- AlPOSe3 (P1, No. 1): GGA-PBEsol Hill shear modulus 15.81 GPa, Hill-averaged Young's modulus 38.43 GPa, ν (Hill average) 0.215, vL (polycrystal) 3.444 km s⁻¹, transverse wave speed cT in a polycrystalline solid 2.074 km s⁻¹
- Ca2Sc2O5 (C2/m, No. 12): GGA-PBEsol Hill shear modulus 68.74 GPa, Hill-averaged Young's modulus 177.7 GPa, ν (Hill average) 0.292, vL (polycrystal) 8.024 km s⁻¹, transverse wave speed cT in a polycrystalline solid 4.346 km s⁻¹
- NaInGeO4 (I-4, No. 82): r2SCAN meta-GGA Hill shear modulus 17.74 GPa, Hill-averaged Young's modulus 47.44 GPa, elastic tensor component C11 86.53 GPa, elastic tensor component C12 39.08 GPa, elastic tensor component C13 39.40 GPa
- Nb2WAl3 (R-3m, No. 166): SevenNet-l3i5 (machine-learned potential) Hill shear modulus 73.90 GPa, Hill-averaged Young's modulus 193.8 GPa, elastic tensor component C11 262.0 GPa, elastic tensor component C12 129.5 GPa, elastic tensor component C13 111.7 GPa, elastic tensor component C33 309.8 GPa
- BaPdAsO6 (P312, No. 149): SevenNet-0 (machine-learned potential) Hill shear modulus 31.71 GPa, Hill-averaged Young's modulus 85.01 GPa, elastic tensor component C11 159.8 GPa, elastic tensor component C12 95.55 GPa, elastic tensor component C13 52.13 GPa, elastic tensor component C33 111.0 GPa
- Mg3ZnSi2S8 (R-3m, No. 166): PET-OMat-S (machine-learned potential) Hill shear modulus 41.22 GPa, Hill-averaged Young's modulus 105.1 GPa, largest normal-mode wavenumber at the simulation cell's Brillouin-zone center 452.7 cm⁻¹, energy of mixing ΔE_mix (reference states: Mg2SiS4 and Zn2SiS4, both in space group Fd-3m) 1.343 meV per atom, ν (Hill average) 0.274, vL (polycrystal) 6.841 km s⁻¹
- K2NaLiZn2S4 (C222, No. 21): PET-OMAD-S (machine-learned potential) Hill shear modulus 13.98 GPa, Hill-averaged Young's modulus 36.08 GPa, ν (Hill average) 0.290, vL (polycrystal) 4.061 km s⁻¹, transverse wave speed cT in a polycrystalline solid 2.207 km s⁻¹, θD from the mean sound velocity 264.7 K
- ZnInGa (P4/nmm, No. 129): PET-OMAD-S (machine-learned potential) Hill shear modulus 17.26 GPa, Hill-averaged Young's modulus 46.74 GPa, elastic tensor component C11 84.16 GPa, elastic tensor component C12 31.28 GPa, elastic tensor component C13 40.30 GPa, elastic tensor component C33 88.78 GPa
- Zn6SnO8 (Fm-3m): rigid-ion Morse (force field) Hill shear modulus 81.32 GPa, Hill-averaged Young's modulus 205.2 GPa, elastic tensor component C11 219.5 GPa, elastic tensor component C12 105.8 GPa, elastic tensor component C44 103.4 GPa, ν (Hill average) 0.262
- scandium tantalate (P2_1/c, No. 14): SevenNet-0+D3(BJ) (machine-learned potential) Hill shear modulus 86.61 GPa, Hill-averaged Young's modulus 226.6 GPa, ν (Hill average) 0.308, vL (polycrystal) 6.835 km s⁻¹, transverse wave speed cT in a polycrystalline solid 3.600 km s⁻¹, θD from the mean sound velocity 523.4 K
- YHfNbO6 (P-31c, No. 163): GGA-PBEsol Hill shear modulus 73.63 GPa, Hill-averaged Young's modulus 191.1 GPa, elastic tensor component C11 313.6 GPa, elastic tensor component C12 150.4 GPa, elastic tensor component C13 104.7 GPa
- Rb2AuLiSe2 (C2/m): PET-OMAD-S (machine-learned potential) Hill shear modulus 6.37 GPa, Hill-averaged Young's modulus 16.66 GPa, ν (Hill average) 0.308, vL (polycrystal) 2.303 km s⁻¹, transverse wave speed cT in a polycrystalline solid 1.213 km s⁻¹, θD from the mean sound velocity 124.6 K